Simulation summary

crystal & symmetry & case & theory & surface energy [J/m²] \\
\hline
Y3CuSiSe7 & P63 & (11-22) slab & DFT (r2SCAN) & 0.64 \\
PdSn2 & Cmce & (111) slab & DFT (r2SCAN) & 0.60 \\